Computed values

According to HSE06, substitutional zirconium on the aluminum site adjacent to hydrogen at an interstitial site (Zr_Al–H_i) in wurtzite AlN (charge +1, spin 1/2, about Cs symmetry, nucleus: N with 4 Al at 1.90 to 1.92 Å and 1 H at 2.04 Å, 2.04 Å from the atom with the most spin, mean of 2 alike) (remark: this charge is never the stable one) has a nitrogen-14 hyperfine interaction tensor eigenvalue closest to zero of 8.89 MHz, a ¹⁴N principal hyperfine coupling constant (middle by magnitude) of 8.93 MHz, a largest-magnitude principal value of the ¹⁴N hyperfine tensor of 22.5 MHz and a core-polarization contribution to the ¹⁴N isotropic hyperfine coupling constant of -4.19 MHz.

According to HSE06, C on N's site next to Si on B's site in BN (F-43m) (charge +1, spin 1/2, about C3v symmetry, nucleus: N with 4 B at 1.56 Å, 4.24 Å from the atom with the most spin, mean of 3 alike) (remark: probably depends on the cell's size) has a nitrogen-14 hyperfine interaction tensor eigenvalue closest to zero of -0.27 MHz, a ¹⁴N principal hyperfine coupling constant (middle by magnitude) of -0.27 MHz, a largest-magnitude principal value of the ¹⁴N hyperfine tensor of 2.78 MHz and a core-polarization contribution to the ¹⁴N isotropic hyperfine coupling constant of -1.01 MHz.